Simulation summary

Task: estimate the hybrid DFT (HSE06) result for nitrogen on the oxygen site near the interface of a-Al2O3 on a-InGaZnO4 (6.6 Å into the amorphous InGaZnO4 from interface 2) (remark: one site in one model; the glass itself may hold the carrier; includes a wider rearrangement of the stack; an unsure charge correction; this method missed its lab check).
Answer: transition level above valence band of amorphous InGaZnO4 (+5/-1) 2.03 eV

Q: What does hybrid DFT (HSE06) give for interstitial O near the interface of amorphous SiO2 on amorphous InGaZnO4 (1.8 Å into the amorphous SiO2 from interface 1, bonded to 2 Si at charge +2, bonded to 2 Si at charge -2) (remark: one site in one model; this method missed its lab check)?
A: The transition level above valence band of amorphous InGaZnO4 (0/-2) is 2.22 eV, the transition level below conduction band of amorphous InGaZnO4 (0/-2) is 0.40 eV, the transition level above valence band of amorphous SiO2 (0/-2) is 2.72 eV and the transition level below conduction band of amorphous SiO2 (0/-2) is 4.75 eV.